According to HSE06, Ga3Al4As2Sb5 (P1) has a calculated widest gap near the Fermi level of 1.262 eV and a calculated gap between filled and empty levels of 1.262 eV.
At the r²SCAN level, Co1 Cu1 Fe1 Ge2 (P2/c, monoclinic) shows a density of states within about 0.4 eV of the Fermi level of 0.570 states/eV per atom.
According to MS2, O4 S1 Te1 (Ima2, orthorhombic) has an electron effective mass of 0.72 m_e.
According to HSE06, an Au_Ni center in Cu1 Ni1 P1 (F-43m, cubic) (1 in 8) (remark: doubtful: it includes the strain energy of another functional's geometry) has a substitution energy of 1.32 eV.
At the r²SCAN level, Al4 N2 P1 Sb1 (Cm, monoclinic) (remark: doubtful: the cells may differ in a second way, such as a distortion that only some of them made, so their differences needn't come from the stated change) shows a density of states within about 0.4 eV of the Fermi level of 0.154 states/eV per atom.
At the HSE06 level, Al7 As5 In1 P3 (Cm, monoclinic) shows a calculated widest gap near the Fermi level of 2.087 eV and a calculated gap between filled and empty levels of 2.087 eV.
At the r²SCAN level, a (001)-oriented Ga4 Rh1 surface (P-421c, tetragonal) (9.7 Å film) shows a work function of 4.52 eV.
According to r²SCAN, a Rh_Ru center in H6 Na4 Ru1 (R-3c, rhombohedral) (1 in 4) has a lattice constant a of 9.071 Å, a lattice constant c of 11.31 Å, a mean distance from the doped site to its 6 nearest neighbours of 1.707 Å and a change in volume per atom of 1.017 %.
According to GGA-PBEsol, a Cu_Pd center (next to 4 Ag and 8 Pd) in Ag1 Pd4 (C2/m, monoclinic) (1 in 28) (remark: doubtful: it relaxed to a cell whose proportions differ from the given one's by over 8%) has a density of states within about 0.4 eV of the Fermi level of 1.364 states/eV per atom.
At the HSE06 level, Ca3Mg2In3 (Immm) shows a calculated band gap of 0.00 eV.
According to HSE06, Al2 In2 Mo2 Sc1 (Imm2, orthorhombic) has a volume of 18.2 Å³/atom.
According to r²SCAN+SOC, a neutral Ba vacancy in BaPt2Sb2 (C2/m) (40-atom cell) has a density of states within about 0.4 eV of the Fermi level of 0.487 states/eV per atom.
At the HSE06 level, a P_S center (3-fold site) in a sheet of Pd3 S8 V2 (12.5% P) (remark: doubtful) shows a work function of 6.75 eV.
At the r²SCAN+D3(BJ) level, the (010) surface of NaC (Immm) (10.8 Å film) shows a calculated smallest direct gap of 3.568 eV.
At the HSE06 level, a Pd_i^× center in Ag5 Ba6 Pd1 (C2/m, monoclinic) (36-atom cell, from the pure elements) (remark: doubtful: it includes the strain energy of another functional's geometry) shows a formation energy of -0.37 eV.
At the r²SCAN level, Co1 Fe5 Pt4 (Pmmm, orthorhombic) shows a magnetic moment of 1.91 μB/atom.
At the HSE06 level, a v_Sn^× center (5-fold site) in Ba2 Bi1 Mg4 Sn3 (P-4m2, tetragonal) (30-atom cell, from the pure elements) (remark: doubtful: it includes the strain energy of another functional's geometry) shows a formation energy of 2.59 eV.
At the r²SCAN level, a Cr_Co center in Co2 Ta1 (Fd-3m, cubic) (1 in 16) (remark: doubtful) shows a substitution energy of 0.42 eV.
At the HSE06 level, a (10-10)-oriented Co3 Sc2 Si1 surface (P63/mmc, hexagonal) (8.6 Å film) shows a calculated band gap of 0.00 eV.
According to r²SCAN, ZrVPt6 (P4/mmm) has a density of states within about 0.4 eV of the Fermi level of 0.584 states/eV per atom, a spin polarisation near the Fermi level of 42.27 % and a largest spin moment on one atom of 1.793 μB.
At the MACE-MPA-0 (machine-learned potential) level, Ti2C (P-62m) shows a formation energy of -0.36 eV/atom.
At the HSE06 level, a thin (10-10)-oriented layer of Cu3 Ga2 Pd4 (about 7 Å thick (on the ordered crystal's own axes), with Mn for the outermost Cu) shows a density of states within about 0.2 eV of the Fermi level of 0.298 states/eV per atom and a largest spin moment on one atom of 4.468 μB.
At the r²SCAN level, a Sb_Bi center in Bi1 Cs1 O2 (C2/c, monoclinic) (1 in 8) shows a substitution energy of -0.69 eV.
According to TASK, the (010) surface of SrTeO4 (P2/c) (12.1 Å film) has an ionization potential of 5.59 eV.